[r²SCAN] Ti4Rh3 [R-3]: CIE 1976 lightness = 79, CIELAB a* (+ red, − green) = 3, colour coordinate b* = 11, chroma in the CIE L*a*b* colour space = 11